* LuSe2 in Pmmn, No. 59: PBEsol electronic DOS in a window of about ±0.4 eV centered on the Fermi energy 0.152 states/eV per atom
* NbTa4CrSi6 in P2/m, No. 10: HSE06 electronic DOS in a window of about ±0.4 eV centered on the Fermi energy 0.396 states/eV per atom, spin polarization P close to the Fermi level 1.62 %, maximum spin magnetic moment on a single atom 3.261 Bohr magnetons
* Ag2CrO2 in P-3m1, spins up-up-down: LDA+U+SOC electronic DOS in a window of about ±0.4 eV centered on the Fermi energy 0.450 states/eV per atom, maximum spin magnetic moment on a single atom 2.726 Bohr magnetons, maximum absolute local orbital moment 0.058 Bohr magnetons
* SnAl2SrBa2O9 in P-3m1, No. 164: optB88-vdW electronic DOS in a window of about ±0.4 eV centered on the Fermi energy 0.714 states/eV per atom
* W3TaSe8 in P-6m2, No. 187, -2% strain applied along the [11-20] axis: r²SCAN+D3(BJ) electronic DOS in a window of about ±0.4 eV centered on the Fermi energy 0.205 states/eV per atom, energy relative to the unstrained structure 5.045 meV/atom, σ_uniaxial (tensile > 0) -3.869 GPa
* CuRhTi6 in Pmmm, No. 47: PBEsol electronic DOS in a window of about ±0.4 eV centered on the Fermi energy 1.143 states/eV per atom, configurational energy (I4/mmm ordering taken as zero) 11.90 meV/atom
* Ru4Hf3N7 in C2/m, No. 12: LDA electronic DOS in a window of about ±0.4 eV centered on the Fermi energy 0.594 states/eV per atom
* TiHfZrTaSe8 in Cm, at 1 GPa: BEEF-vdW electronic DOS in a window of about ±0.4 eV centered on the Fermi energy 0.376 states/eV per atom